Computed values

* Ga₂B₂N₃As in Pmm2: PET-OMat-S (machine-learned potential) lowest zone-center optical phonon frequency (negative if imaginary) -63.69 cm^-1
* alpha-PtO2 in P-3m1, +3.6% biaxial strain in the (0001) plane: PBE+D3(BJ) lowest zone-center optical phonon frequency (negative if imaginary) 467.5 cm^-1, mean electronic dielectric constant ε∞ 10.28
* TiMgO₃ in R3̄c: SevenNet-0 (machine-learned potential) lowest zone-center optical phonon frequency (negative if imaginary) -238.9 cm^-1
* ordered Mg₀.₂₅Cd₀.₂₅Zn₀.₅O in Pm: SevenNet-l3i5 (machine-learned potential) lowest zone-center optical phonon frequency (negative if imaginary) 72.67 cm^-1
* SnCSiO6 in P2: SevenNet-l3i5 (machine-learned potential) lowest zone-center optical phonon frequency (negative if imaginary) -156.4 cm^-1
* HfSe₂, two-dimensional (2D) nanosheet, in-plane strain: +1.6%, biaxial: DFT-LDA lowest zone-center optical phonon frequency (negative if imaginary) 96.99 cm^-1
* WS₂, two-dimensional (2D) nanosheet, uniaxial strain of +0.5% parallel to the shortest primitive vector: GFN1-xTB (tight binding) lowest zone-center optical phonon frequency (negative if imaginary) 306.9 cm^-1
* ordered AlTe₀.₂₅Se₀.₅S₀.₂₅, two-dimensional (2D) nanosheet, in-plane strain: +3%, biaxial: DFT-LDA lowest zone-center optical phonon frequency (negative if imaginary) 55.48 cm^-1
* ordered Mg₀.₅Zn₀.₅Se in P3m1, biaxial ε∥ = -1.6%, (0001) plane: PET-OMAD-S+D3(BJ) (machine-learned potential) lowest zone-center optical phonon frequency (negative if imaginary) 40.95 cm^-1
* Ta₂LaYO₈ in C2: MACE-MPA-0 (machine-learned potential) lowest zone-center optical phonon frequency (negative if imaginary) 96.61 cm^-1
* ordered Si₀.₅Ge₀.₅ in P2₁/m, biaxial ε∥ = -1%, (001) plane: MACE-MPA-0 (machine-learned potential) lowest zone-center optical phonon frequency (negative if imaginary) 92.22 cm^-1
* ordered CdSe₀.₅Te₀.₅ in R3m, biaxial ε∥ = -2%, (0001) plane: PET-MAD-S 1.6+D3(BJ) (machine-learned potential) lowest zone-center optical phonon frequency (negative if imaginary) 31.46 cm^-1
* GaAuSSe, two-dimensional (2D) nanosheet: DFT-LDA lowest zone-center optical phonon frequency (negative if imaginary) 22.43 cm^-1
* ordered Ge₀.₇₅Si₀.₂₅ in P2/m: GFN1-xTB (tight binding) lowest zone-center optical phonon frequency (negative if imaginary) 53.84 cm^-1
* B2NP in P-6m2: DFT-LDA lowest zone-center optical phonon frequency (negative if imaginary) -234.2 cm^-1
* PbGeO₄ in Cmmm: SevenNet-0 (machine-learned potential) lowest zone-center optical phonon frequency (negative if imaginary) 108.2 cm^-1
* Fe₃Mn₅ in I4/mmm: MEAM (force field) lowest zone-center optical phonon frequency (negative if imaginary) 75.62 cm^-1
* S in P3₂21, biaxial ε∥ = +1.5%, (0001) plane: r²SCAN+D3(BJ) lowest zone-center optical phonon frequency (negative if imaginary) 20.45 cm^-1
* ordered PbHf₀.₅Ti₀.₅O₃ in Pmm2, biaxial ε∥ = +1%, (001) plane: r2SCAN meta-GGA lowest zone-center optical phonon frequency (negative if imaginary) -75.89 cm^-1
* Hf5Nb3N8 in P2/m: PET-OMAD-S (machine-learned potential) lowest zone-center optical phonon frequency (negative if imaginary) -81.45 cm^-1
* Pd₆GeSi₂ in P6̄2m: MACE-MPA-0 (machine-learned potential) lowest zone-center optical phonon frequency (negative if imaginary) 27.64 cm^-1
* Ni₄Co₃Cu₃ in P4mm: MACE-MPA-0 (machine-learned potential) lowest zone-center optical phonon frequency (negative if imaginary) 62.39 cm^-1
* BN in P6̄m2: GFN1-xTB (tight binding) lowest zone-center optical phonon frequency (negative if imaginary) 10.17 cm^-1
* SnAl₂SrO₆ in I4̄2m: SevenNet-l3i5 (machine-learned potential) lowest zone-center optical phonon frequency (negative if imaginary) -205.7 cm^-1